First-principles data

formula & case & functional & remark & initial-state O 1s binding-energy shift (relative to its element's mean in the defect-free film) [eV] & initial-state O 1s binding-energy shift (relative to the same atom without the defect) [eV] \\
\hline
InGaZnO$_4$ with an amorphous structure & O atom (bonded to 1 In and 2 Ga; 3.46 Å from the defect) at an O vacancy holding one H (charge -1; as H on metal; the missing O was bonded to 2 In and 1 Ga; nearest metals Ga at 2.1 Å, Ga at 2.3 Å, In at 2.6 Å, In at 2.8 Å and In at 3.5 Å) & r²SCAN & not checked against measurements; a learned potential made the glass; it may ionize in a larger cell; metals trap two of the electrons, and in HSE06 such forms are almost never as stable as charge +1; without the cell's charged background, about 0.2 eV higher per unit of positive charge; with the core hole its sign may differ & -0.10 & 0.10 \\